With r²SCAN, we obtain for Sc₃MgS₄ (Pm3̄m) a density of 3.37 g/cc, a decomposition energy (negative if stable) of 67 meV per atom, a crystal binding energy relative to isolated atoms of 5.15 eV per atom and a DOS at the Fermi level of 0.44 per eV per atom.
Calculations on Be₇ZnCd₂Te₁₀ (P1) with r2SCAN+rVV10 yield a density of 5.41 g/cc, a decomposition energy (negative if stable) of 24 meV per atom and a crystal binding energy relative to isolated atoms of 3.29 eV per atom.